Computed values

OFR2 predicts that tetragonal Sc2Rh4Ni2BC (space group P4/mmm) (2/2 SL) (remark: doubtful: it includes the strain energy of another functional's geometry) has a formation enthalpy of -0.6 eV per atom. DFT (PBEsol) predicts that monoclinic Hf2Ta2InGa (space group P2/m) (1/1 SL) has a formation enthalpy of -0.1 eV per atom. DFT (PBEsol) gives orthorhombic Cr2Ru5Rh5 (space group Pmmm) (1/1 SL) a formation enthalpy of 0.0 eV per atom. MS2 gives SrPb2 (space group P-3m1) (remark: doubtful: it includes the strain energy of another functional's geometry) a formation enthalpy of -0.4 eV per atom. HSE06 hybrid DFT gives orthorhombic ordered Hf0.5Zr0.5Nb (space group Cmm2) a formation enthalpy of 0.1 eV per atom. PBEsol+D3(BJ) predicts that hexagonal Ba2Ag2BiSb (space group P-6m2) (1/1 SL) (remark: doubtful: it includes the strain energy of another functional's geometry) has a formation enthalpy of -0.7 eV per atom. r2SCAN meta-GGA gives rhombohedral Co4Fe (space group R-3m) a formation enthalpy of 0.0 eV per atom. DFT (PBEsol) predicts that orthorhombic ordered Zr0.5Hf0.5Si (space group Pmn21) has a formation enthalpy of -1.0 eV per atom. MS-B86bl predicts that CrTi2HfC2N2 (space group Cm) (2 + 2 superlattice) (remark: doubtful: it includes the strain energy of another functional's geometry) has a formation enthalpy of -1.0 eV per atom. MACE-MPA-0 (machine-learned potential) gives hexagonal CrMoAs4 (space group P-6m2) (1/1 SL) (remark: doubtful: it relaxed to a cell whose proportions differ from the given one's by over 8%) a formation enthalpy of -0.1 eV per atom. r2SCAN meta-GGA gives monoclinic Fe2Co2Ni3Pd3 (space group Pm) (1/1 SL) (remark: doubtful: it includes the strain energy of another functional's geometry) a formation enthalpy of 0.0 eV per atom. DFT (PBEsol) predicts that orthorhombic Nb2Al3Pt3 (space group Pmmn) (2/2 SL) has a formation enthalpy of -0.6 eV per atom. DFT (PBEsol) predicts that tetragonal Y2MoO2 (space group I4/mmm) has a formation enthalpy of -1.7 eV per atom. MACE-MPA-0 (machine-learned potential) gives tetragonal Co2ZrGe2 (space group I4/mmm) a formation enthalpy of -0.5 eV per atom. DFT (PBEsol) predicts that monoclinic Mo4Rh2CoNi (space group P21/m) (2/2 SL) has a formation enthalpy of -0.1 eV per atom. SOGGA11 predicts that tetragonal CeCoGeH (space group P4/nmm) has a formation enthalpy of -0.5 eV per atom. SOGGA predicts that SrY2H8 (space group P4/mmm) has a formation enthalpy of -0.4 eV per atom. HSE06 hybrid DFT predicts that cubic UCo4Sn (space group F-43m) (remark: doubtful: it includes the strain energy of another functional's geometry) has a formation enthalpy of 0.3 eV per atom. r2SCAN meta-GGA gives orthorhombic Pd2B (space group Pnnm) a formation enthalpy of -0.3 eV per atom. rMS-RPBEl gives tetragonal Hf2Ge (space group I4/mcm) (remark: doubtful: it includes the strain energy of another functional's geometry) a formation enthalpy of -0.7 eV per atom. DFT (PBEsol) gives LiNbO3-type MgTiO3 a formation enthalpy of -3.1 eV per atom. Experiment gives MgTiO3 (geikielite, R-3) a formation enthalpy of -1572.6 kJ/mol (298.15 K). SOGGA gives monoclinic Cs2AuCuTeSe (space group C2/m) (2/2 SL) (remark: doubtful: it includes the strain energy of another functional's geometry) a formation enthalpy of -0.6 eV per atom. MACE-MPA-0 (machine-learned potential) gives trigonal Sr6Sn2O (space group P-3m1) a formation enthalpy of -1.0 eV per atom. PET-OMAD-S (machine-learned potential) predicts that hexagonal CsZnP (space group P63/mmc) has a formation enthalpy of -0.4 eV per atom. DFT (PBEsol) gives Pd3Cu2Sb (space group Cmmm) a formation enthalpy of -0.3 eV per atom. SevenNet-0 (machine-learned potential) predicts that cubic BaSrGaNbO6 (space group F-43m) (1/1 SL) has a formation enthalpy of -2.7 eV per atom. BEEF-vdW gives orthorhombic Zr2CuRh (space group Cmmm) (1/1 SL) a formation enthalpy of -0.4 eV per atom. r2SCAN meta-GGA predicts that orthorhombic Mo2IrPt5 (space group Amm2) has a formation enthalpy of -0.2 eV per atom. BLYP predicts that Ti4In (space group Immm) (remark: doubtful: it includes the strain energy of another functional's geometry) has a formation enthalpy of 0.0 eV per atom. PBEsol+D3 predicts that monoclinic Zn2Hg4TeSSe4 (space group Cm) (1/1 SL) (remark: doubtful: it includes the strain energy of another functional's geometry) has a formation enthalpy of -0.3 eV per atom. vdW-DF-C09 gives monoclinic YScTa2Ir4Sb4 (space group P21) (2/2 SL) (remark: doubtful: it includes the strain energy of another functional's geometry) a formation enthalpy of -0.7 eV per atom. DFT-LDA predicts that Ni2Ga2Al (space group P-3m1) (remark: doubtful: it includes the strain energy of another functional's geometry) has a formation enthalpy of -0.5 eV per atom.